TM predicts that Rh$_{Co}$ in Fe$_{2}$CoGe (F$\bar{4}$3m) (1 in 8) (remark: doubtful: it includes the strain energy of another functional's geometry) has a ΔE$_{sub}$ of -0.05 eV. HSE06 predicts that the (110) surface of Zr2TiCu (P4/mmm) (6.5 Å film) has a density of states within about 0.2 eV of the Fermi energy of 0.946 states/eV per atom. r²SCAN+SOC predicts that the (101) surface of Ti$_{5}$Ru$_{4}$Cu (P4/m) (11.1 Å film) (remark: doubtful: it includes the strain energy of another functional's geometry) has a specific surface energy of 2.74 J m-2. MACE-MPA-0 (machine-learned potential) gives PdB$_{11}$Si$_{4}$ (P1) (middle pair) (remark: doubtful: it relaxed to a cell whose proportions differ from the given one's by over 8%) an E(pair) − E(isolated defects) of -1.103 eV. r2SCAN predicts that AlS (aluminum monosulfide) (Fm$\bar{3}$m) has a density of states within about 0.4 eV of the Fermi energy of 0.361 states/eV per atom. MACE-MPA-0 (machine-learned potential) predicts that a neutral Ga vacancy (site 2 of 2) in Mg3Ga2SnO8 (Cm) (28-atom cell, from the pure elements) has a ΔE$_{f}$ of 8.37 eV. r2SCAN gives Al$_{Ni}$ (site 3 of 4) in Fe$_{2}$CoNi$_{4}$ (R3m) (25% Al) a density of states within about 0.4 eV of the Fermi energy of 0.881 states/eV per atom, a DOS spin polarization near E$_{F}$ of -63.37 %, a total magnetic moment per cell of 8.919 μB and a largest atomic spin magnetic moment of 2.891 μB. HSE06 gives the (001) surface of VPt5Ni6 (Immm) (11.3 Å film) (remark: doubtful: it includes the strain energy of another functional's geometry) a specific surface energy of 1.98 J m-2. PBEsol predicts that neutral V$_{Zn}$ in Rb$_{2}$ZnP$_{2}$Se$_{6}$ (P$\bar{1}$) (44-atom cell) has an average outward displacement of the defect's nearest neighbors of -0.042 Å and a maximum change in position of a host atom of 1.417 Å. MACE-MPA-0 (machine-learned potential) predicts that a neutral Cl-on-N antisite in Ca2NCl (P63/mmc) (32-atom cell, from the pure elements) has a ΔE$_{f}$ of 0.67 eV. r2SCAN gives a neutral Sc vacancy in ScZn2 (P63/mmc) (36-atom cell, Zn-rich) a ΔE$_{f}$ of 0.51 eV. LDA predicts that Zr4GaSnC2 (P-6m2) has a density of states within about 0.2 eV of the Fermi energy of 0.304 states/eV per atom.